First-principles data

[r²SCAN+rVV10] Al2BeSiN4 (space group Pc): net magnetic moment μ = 0.00 μB per atom